crystal  space group  functional  result
Ca1 Hf3 N5 Sc1  P6_3mc  r2SCAN  enthalpy of formation -1.89 eV per atom
Ba23Sr6CuO30  P1  PBE0  average volume per atom 20.2 A^3/atom
N2 Rb1 V1  C2/c  r2SCAN+rVV10  density ρ 3.80 g/cm³; decomposition energy (negative if stable) 28 meV/atom; cohesive energy per atom 4.80 eV per atom
YCoGe  P4/nmm  r2SCAN  net magnetic moment μ 0.00 Bohr magnetons per atom